Relaxed structures from a DFT study of the reaction O-SiHCl2* + H2O2 → O-SiCl2(OH)* + H2O (oxidant's insertion; following O-H* + SiHCl3 → O-SiHCl2* + HCl; the grafted Si is bonded to one O of the surface) on α-cristobalite SiO2(101) with 4.9 single silanols per nm²

They can include metastable forms, forms that only their symmetry keeps from distorting, and reference structures, such as a clean host or a free molecule. Many lattices were held, and may come from another functional. Learned potentials proposed many of the starting structures, and made any amorphous part.

A slab (2 Cl, 16 H, 65 O and 33 Si atoms), relaxed in r2SCAN+rVV10 with the first 40 atoms held:
116
Lattice="12.8567 0 0 -2.0524 12.6918 0 0 0 27.5" pbc="T T F"
H 7.08 2.814 6
H 3.353 5.987 6
H -0.375 9.16 6
H 8.755 12.333 6
H 1.73 0.184 6.474
H 10.859 3.357 6.474
H 7.132 6.53 6.474
H 3.405 9.703 6.474
O 5.86 1.102 7.332
O 2.133 4.275 7.332
O 11.262 7.448 7.332
O 7.535 10.621 7.332
Si 6.589 2.542 7.355
Si 2.862 5.715 7.355
Si -0.866 8.888 7.355
Si 8.264 12.061 7.355
Si 2.254 0.294 7.843
O 9.266 0.518 7.774
Si 11.383 3.467 7.843
O 5.539 3.691 7.774
Si 7.656 6.64 7.843
O 1.812 6.864 7.774
Si 3.929 9.813 7.843
O 10.942 10.037 7.774
O 0 2.816 7.898
O 9.129 5.989 7.898
O 5.402 9.162 7.898
O 1.675 12.335 7.898
Si 5.232 0.017 8.345
O 2.383 1.84 8.29
Si 1.505 3.19 8.345
O 11.512 5.013 8.29
Si 10.634 6.363 8.345
O 7.785 8.186 8.29
Si 6.907 9.536 8.345
O 4.058 11.358 8.29
O 7.806 2.577 8.414
O 4.078 5.75 8.414
O 0.351 8.923 8.414
O 9.48 12.096 8.414
Si 9.11 1.722 8.847
O 10.409 2.679 8.864
Si 5.378 4.892 8.854
O 6.679 5.85 8.865
Si 1.648 8.065 8.851
O 2.955 9.018 8.869
Si 10.776 11.237 8.852
O -0.773 12.188 8.867
O 5.258 0.622 9.844
O 1.544 3.835 9.822
O 10.673 7.02 9.816
O 6.908 10.16 9.835
O 8.944 1.149 10.345
O 1.434 7.481 10.343
O 10.531 10.665 10.342
O 5.195 4.316 10.354
O 0.153 2.119 11.23
O 9.191 5.358 11.193
Si 9.995 6.763 11.25
Si 4.609 0.384 11.303
Si 0.894 3.559 11.268
O 5.468 8.538 11.324
Si 6.278 9.944 11.302
O 1.755 11.671 11.301
O 3.605 1.606 11.633
O -0.157 4.739 11.608
O 8.981 7.967 11.594
O 5.287 11.171 11.652
Si 9.455 1.397 11.863
Si 5.688 4.52 11.885
Si 1.917 7.661 11.876
Si 11.066 10.83 11.862
O -0.324 10.175 11.979
O 10.913 0.761 12.114
O 7.165 3.915 12.118
O 3.393 7.038 12.079
O 9.581 2.966 12.218
Si 8.709 4.318 12.345
O 5.796 6.09 12.263
O 2.049 9.217 12.29
O -1.638 12.387 12.269
O 5.773 0.409 12.433
Si 12.469 1.092 12.372
O 2.056 3.603 12.393
O 11.152 6.746 12.38
Si 4.921 7.438 12.38
O 7.456 9.956 12.405
Si 1.188 10.588 12.371
Si -0.394 5.87 12.745
O 8.385 0.664 12.819
Si 3.374 2.74 12.768
O 4.649 3.734 12.845
O 0.883 6.862 12.831
Si 8.761 9.07 12.763
O 10.044 10.052 12.848
Si 5.098 12.325 12.771
O -0.16 1.786 13.829
O 8.933 5.015 13.803
O 5.014 8.048 13.9
O 1.305 11.232 13.852
H 0.739 1.725 14.186
O 3.013 2.054 14.198
H 9.834 4.96 14.154
O -0.759 5.157 14.163
O 8.41 8.329 14.167
O 5.009 11.657 14.233
H -0.387 4.283 14.329
H 8.738 7.43 14.291
H 5.903 8.153 14.271
H 3.509 1.275 14.477
H 1.798 10.689 14.492
H 3.732 9.092 14.789
O 3.32 9.85 15.252
Si 4.359 11.056 15.566
Cl 3.28 12.493 16.507
Cl 5.872 10.408 16.745

A slab (2 Cl, 16 H, 65 O and 33 Si atoms), relaxed in r2SCAN+rVV10 with the first 40 atoms held:
116
Lattice="12.8567 0 0 -2.0524 12.6918 0 0 0 27.5" pbc="T T F"
H 7.08 2.814 6
H 3.353 5.987 6
H -0.375 9.16 6
H 8.755 12.333 6
H 1.73 0.184 6.474
H 10.859 3.357 6.474
H 7.132 6.53 6.474
H 3.405 9.703 6.474
O 5.86 1.102 7.332
O 2.133 4.275 7.332
O 11.262 7.448 7.332
O 7.535 10.621 7.332
Si 6.589 2.542 7.355
Si 2.862 5.715 7.355
Si -0.866 8.888 7.355
Si 8.264 12.061 7.355
Si 2.254 0.294 7.843
O 9.266 0.518 7.774
Si 11.383 3.467 7.843
O 5.539 3.691 7.774
Si 7.656 6.64 7.843
O 1.812 6.864 7.774
Si 3.929 9.813 7.843
O 10.942 10.037 7.774
O 0 2.816 7.898
O 9.129 5.989 7.898
O 5.402 9.162 7.898
O 1.675 12.335 7.898
Si 5.232 0.017 8.345
O 2.383 1.84 8.29
Si 1.505 3.19 8.345
O 11.512 5.013 8.29
Si 10.634 6.363 8.345
O 7.785 8.186 8.29
Si 6.907 9.536 8.345
O 4.058 11.358 8.29
O 7.806 2.577 8.414
O 4.078 5.75 8.414
O 0.351 8.923 8.414
O 9.48 12.096 8.414
Si 9.109 1.721 8.847
Si 1.648 8.065 8.85
Si 10.778 11.239 8.849
O 10.408 2.679 8.864
Si 5.377 4.891 8.853
O 6.678 5.849 8.867
O 2.956 9.017 8.87
O -0.772 12.19 8.867
O 5.271 0.629 9.84
O 1.557 3.848 9.815
O 10.641 7.006 9.828
O 6.911 10.159 9.836
O 8.951 1.122 10.336
O 5.178 4.302 10.345
O 1.429 7.482 10.34
O 10.558 10.668 10.342
O 0.159 2.134 11.202
Si 4.642 0.376 11.303
Si 0.909 3.567 11.259
O 9.214 5.359 11.281
Si 10.016 6.762 11.295
O 5.527 8.505 11.34
Si 6.307 9.926 11.311
O 1.813 11.649 11.298
O 3.616 1.575 11.643
O -0.135 4.744 11.611
O 9.013 7.971 11.676
O 5.291 11.13 11.68
Si 9.483 1.368 11.846
Si -1.734 10.861 11.847
Si 5.704 4.475 11.869
Si 1.948 7.644 11.863
O 3.427 7.012 12.014
O -0.277 10.187 11.974
O 10.947 0.732 12.085
O 7.174 3.842 12.05
O 9.606 2.936 12.188
O -1.569 12.42 12.237
Si 12.494 1.101 12.344
O 5.827 6.043 12.257
O 2.093 9.197 12.29
O 5.813 0.412 12.424
O 2.075 3.591 12.38
Si 8.701 4.265 12.367
O 11.207 6.759 12.388
Si 4.951 7.388 12.36
O 7.499 9.969 12.397
Si 1.242 10.573 12.369
O 8.431 0.622 12.815
Si 3.383 2.721 12.765
O 4.667 3.701 12.843
Si -0.354 5.868 12.759
O 0.934 6.85 12.839
Si 8.824 9.125 12.791
Si 5.124 12.309 12.776
O 10.095 10.124 12.854
O -0.151 1.795 13.804
O 8.795 4.845 13.872
O 5.002 7.973 13.893
O 1.368 11.214 13.853
H 0.751 1.756 14.157
O 3.006 2.04 14.196
H 9.664 5.077 14.221
O -0.685 5.157 14.181
O 8.581 8.406 14.227
H -0.411 4.239 14.293
H 5.86 7.958 14.337
O 5.016 11.673 14.253
H 3.471 1.236 14.454
H 1.866 10.665 14.485
H 3.766 9.025 14.75
H 8.747 8.917 15.023
O 3.381 9.786 15.234
Si 4.461 10.949 15.562
Cl 6.06 10.157 16.547
Cl 3.504 12.295 16.731

A slab (2 Cl, 16 H, 65 O and 33 Si atoms), relaxed in r2SCAN+rVV10 with the first 40 atoms held:
116
Lattice="12.8567 0 0 -2.0524 12.6918 0 0 0 27.5" pbc="T T F"
H 7.08 2.814 6
H 3.353 5.987 6
H -0.375 9.16 6
H 8.755 12.333 6
H 1.73 0.184 6.474
H 10.859 3.357 6.474
H 7.132 6.53 6.474
H 3.405 9.703 6.474
O 5.86 1.102 7.332
O 2.133 4.275 7.332
O 11.262 7.448 7.332
O 7.535 10.621 7.332
Si 6.589 2.542 7.355
Si 2.862 5.715 7.355
Si -0.866 8.888 7.355
Si 8.264 12.061 7.355
Si 2.254 0.294 7.843
O 9.266 0.518 7.774
Si 11.383 3.467 7.843
O 5.539 3.691 7.774
Si 7.656 6.64 7.843
O 1.812 6.864 7.774
Si 3.929 9.813 7.843
O 10.942 10.037 7.774
O 0 2.816 7.898
O 9.129 5.989 7.898
O 5.402 9.162 7.898
O 1.675 12.335 7.898
Si 5.232 0.017 8.345
O 2.383 1.84 8.29
Si 1.505 3.19 8.345
O 11.512 5.013 8.29
Si 10.634 6.363 8.345
O 7.785 8.186 8.29
Si 6.907 9.536 8.345
O 4.058 11.358 8.29
O 7.806 2.577 8.414
O 4.078 5.75 8.414
O 0.351 8.923 8.414
O 9.48 12.096 8.414
Si 9.111 1.724 8.846
Si 10.778 11.238 8.848
O 10.41 2.68 8.863
Si 5.377 4.892 8.858
O 6.679 5.85 8.865
Si 1.643 8.063 8.85
O 2.954 9.012 8.871
O -0.772 12.189 8.867
O 1.55 3.838 9.819
O 10.669 7.028 9.815
O 6.91 10.125 9.85
O 5.282 0.612 9.851
O 8.958 1.153 10.346
O 1.362 7.487 10.33
O 10.554 10.665 10.342
O 5.201 4.311 10.357
O 0.17 2.102 11.211
O 9.218 5.35 11.193
Si 4.654 0.35 11.314
Si 0.909 3.542 11.263
Si 10.023 6.75 11.26
Si 6.311 9.918 11.333
O 1.829 11.62 11.297
O 5.521 8.518 11.438
O 3.623 1.547 11.65
O -0.151 4.704 11.622
O 9.007 7.945 11.648
O 5.329 11.156 11.67
Si 1.933 7.605 11.838
Si -1.735 10.838 11.847
Si 9.476 1.401 11.86
Si 5.694 4.508 11.891
O 3.403 6.951 11.862
O -0.275 10.17 11.964
O 10.933 0.754 12.109
O 7.18 3.907 12.102
O 9.604 2.968 12.226
Si 8.719 4.314 12.343
O 5.785 6.064 12.303
O 2.073 9.153 12.299
O -1.597 12.392 12.262
Si 12.489 1.087 12.362
O 2.079 3.571 12.379
O 11.194 6.737 12.374
Si 4.86 7.392 12.414
O 7.525 9.98 12.408
Si 1.25 10.538 12.352
O 5.8 0.364 12.464
O 8.4 0.677 12.814
Si 3.39 2.704 12.762
O 4.673 3.681 12.84
Si -0.367 5.845 12.752
O 0.929 6.808 12.831
Si 8.831 9.097 12.765
O 10.116 10.063 12.849
Si 5.14 12.306 12.791
O -0.141 1.78 13.82
O 8.928 5.025 13.798
O 1.383 11.24 13.817
O 4.663 7.889 13.922
H 0.766 1.746 14.16
O 3.012 2.022 14.194
H 9.828 4.977 14.155
O -0.749 5.148 14.174
O 8.556 8.423 14.234
H -0.388 4.27 14.347
H 8.635 7.462 14.3
O 5.086 11.635 14.267
H 3.477 1.212 14.432
H 5.279 8.457 14.422
H 1.486 10.665 14.579
H 7.196 9.174 15.062
O 6.307 9.507 15.317
Si 6.038 11.099 15.457
Cl 7.822 12.07 15.476
Cl 5.04 11.425 17.186

A slab (2 Cl, 16 H, 65 O and 33 Si atoms), relaxed in r2SCAN+rVV10 with the first 40 atoms held:
116
Lattice="12.8567 0 0 -2.0524 12.6918 0 0 0 27.5" pbc="T T F"
H 7.08 2.814 6
H 3.353 5.987 6
H -0.375 9.16 6
H 8.755 12.333 6
H 1.73 0.184 6.474
H 10.859 3.357 6.474
H 7.132 6.53 6.474
H 3.405 9.703 6.474
O 5.86 1.102 7.332
O 2.133 4.275 7.332
O 11.262 7.448 7.332
O 7.535 10.621 7.332
Si 6.589 2.542 7.355
Si 2.862 5.715 7.355
Si -0.866 8.888 7.355
Si 8.264 12.061 7.355
Si 2.254 0.294 7.843
O 9.266 0.518 7.774
Si 11.383 3.467 7.843
O 5.539 3.691 7.774
Si 7.656 6.64 7.843
O 1.812 6.864 7.774
Si 3.929 9.813 7.843
O 10.942 10.037 7.774
O 0 2.816 7.898
O 9.129 5.989 7.898
O 5.402 9.162 7.898
O 1.675 12.335 7.898
Si 5.232 0.017 8.345
O 2.383 1.84 8.29
Si 1.505 3.19 8.345
O 11.512 5.013 8.29
Si 10.634 6.363 8.345
O 7.785 8.186 8.29
Si 6.907 9.536 8.345
O 4.058 11.358 8.29
O 7.806 2.577 8.414
O 4.078 5.75 8.414
O 0.351 8.923 8.414
O 9.48 12.096 8.414
Si 9.111 1.724 8.846
Si 1.643 8.063 8.85
Si 10.779 11.238 8.849
O 10.41 2.68 8.864
Si 5.378 4.892 8.858
O 6.679 5.85 8.865
O 2.955 9.012 8.871
O -0.771 12.19 8.868
O 1.548 3.837 9.82
O 10.669 7.028 9.815
O 6.912 10.127 9.849
O 5.282 0.612 9.851
O 8.958 1.153 10.346
O 1.361 7.485 10.328
O 10.555 10.664 10.342
O 5.2 4.313 10.357
O 0.167 2.103 11.216
O 9.215 5.351 11.192
Si 4.651 0.35 11.314
Si 0.906 3.543 11.265
Si 10.021 6.751 11.258
Si 6.309 9.918 11.331
O 1.821 11.622 11.292
O 5.517 8.518 11.43
O 3.624 1.551 11.65
O -0.152 4.707 11.623
O 9.004 7.945 11.646
O 5.328 11.157 11.667
Si 1.932 7.606 11.836
Si -1.737 10.838 11.849
Si 9.474 1.403 11.86
Si 5.692 4.511 11.892
O 3.401 6.95 11.861
O -0.276 10.171 11.971
O 10.929 0.755 12.114
O 7.177 3.909 12.104
O 9.601 2.97 12.225
Si 8.716 4.316 12.343
O 5.784 6.067 12.304
O 2.075 9.154 12.292
O -1.602 12.391 12.263
Si 12.486 1.087 12.367
O 2.077 3.573 12.379
O 11.191 6.738 12.374
Si 4.858 7.395 12.41
O 7.52 9.976 12.41
Si 1.25 10.539 12.351
O 5.795 0.359 12.465
O 8.394 0.681 12.812
Si 3.389 2.707 12.763
O 4.671 3.686 12.841
Si -0.369 5.848 12.752
O 0.927 6.813 12.829
Si 8.828 9.095 12.765
O 10.112 10.062 12.848
Si 5.138 12.305 12.79
O -0.144 1.777 13.826
O 8.927 5.026 13.798
O 1.394 11.232 13.819
O 4.659 7.902 13.915
H 0.766 1.748 14.161
O 3.01 2.026 14.195
H 9.826 4.976 14.155
O -0.751 5.158 14.176
O 8.557 8.419 14.234
H 8.633 7.457 14.298
O 5.093 11.632 14.266
H 3.475 1.218 14.437
H -0.376 4.289 14.364
H 5.28 8.463 14.417
H 1.574 10.655 14.565
H 7.199 9.165 15.06
O 6.314 9.506 15.321
Si 6.062 11.102 15.444
Cl 7.857 12.053 15.419
Cl 5.1 11.463 17.188

A slab (2 Cl, 16 H, 65 O and 33 Si atoms), relaxed in r2SCAN+rVV10 with the first 40 atoms held:
116
Lattice="12.8567 0 0 -2.0524 12.6918 0 0 0 27.5" pbc="T T F"
H 7.08 2.814 6
H 3.353 5.987 6
H -0.375 9.16 6
H 8.755 12.333 6
H 1.73 0.184 6.474
H 10.859 3.357 6.474
H 7.132 6.53 6.474
H 3.405 9.703 6.474
O 5.86 1.102 7.332
O 2.133 4.275 7.332
O 11.262 7.448 7.332
O 7.535 10.621 7.332
Si 6.589 2.542 7.355
Si 2.862 5.715 7.355
Si -0.866 8.888 7.355
Si 8.264 12.061 7.355
Si 2.254 0.294 7.843
O 9.266 0.518 7.774
Si 11.383 3.467 7.843
O 5.539 3.691 7.774
Si 7.656 6.64 7.843
O 1.812 6.864 7.774
Si 3.929 9.813 7.843
O 10.942 10.037 7.774
O 0 2.816 7.898
O 9.129 5.989 7.898
O 5.402 9.162 7.898
O 1.675 12.335 7.898
Si 5.232 0.017 8.345
O 2.383 1.84 8.29
Si 1.505 3.19 8.345
O 11.512 5.013 8.29
Si 10.634 6.363 8.345
O 7.785 8.186 8.29
Si 6.907 9.536 8.345
O 4.058 11.358 8.29
O 7.806 2.577 8.414
O 4.078 5.75 8.414
O 0.351 8.923 8.414
O 9.48 12.096 8.414
Si 9.11 1.722 8.847
O 10.409 2.679 8.864
Si 5.379 4.892 8.854
O 6.679 5.851 8.865
Si 1.649 8.065 8.851
O 2.955 9.018 8.869
Si 10.776 11.237 8.853
O -0.773 12.187 8.867
O 5.257 0.622 9.845
O 1.544 3.835 9.822
O 10.672 7.02 9.816
O 6.907 10.161 9.835
O 8.944 1.149 10.345
O 1.438 7.478 10.343
O 10.529 10.666 10.342
O 5.196 4.315 10.353
O 0.15 2.122 11.23
O 9.188 5.362 11.195
Si 4.607 0.387 11.303
Si 0.892 3.561 11.268
Si 9.993 6.766 11.25
O 5.465 8.542 11.324
Si 6.275 9.948 11.301
O 1.751 11.675 11.302
O 3.605 1.611 11.632
O -0.157 4.742 11.607
O 8.981 7.972 11.594
O 5.285 11.175 11.651
Si 9.454 1.4 11.861
Si 5.687 4.521 11.885
Si 1.917 7.662 11.877
Si 11.064 10.832 11.862
O -0.326 10.177 11.979
O 10.911 0.763 12.117
O 7.164 3.917 12.121
O 3.393 7.041 12.087
O 9.581 2.97 12.214
Si 8.708 4.32 12.346
O 5.796 6.093 12.259
O 2.048 9.22 12.285
O -1.64 12.389 12.268
O 5.769 0.41 12.435
Si 12.467 1.095 12.373
O 2.054 3.604 12.394
O 11.15 6.749 12.381
Si 4.922 7.441 12.382
O 7.454 9.961 12.404
Si 1.186 10.589 12.37
Si -0.395 5.873 12.744
O 8.381 0.67 12.817
Si 3.372 2.744 12.769
O 4.647 3.739 12.845
O 0.881 6.865 12.831
Si 8.758 9.075 12.763
O 10.042 10.056 12.85
Si 5.097 12.329 12.771
O -0.162 1.788 13.83
O 8.934 5.013 13.805
O 5.026 8.05 13.901
O 1.303 11.227 13.853
H 0.737 1.728 14.186
O 3.012 2.057 14.199
H 9.837 4.96 14.153
O -0.761 5.161 14.163
O 8.401 8.334 14.166
O 5.014 11.661 14.234
H -0.383 4.29 14.334
H 8.738 7.439 14.295
H 5.918 8.152 14.264
H 3.517 1.286 14.483
H 1.803 10.687 14.49
H 3.753 9.098 14.793
O 3.332 9.852 15.255
Si 4.356 11.072 15.568
Cl 3.252 12.509 16.481
Cl 5.862 10.455 16.772
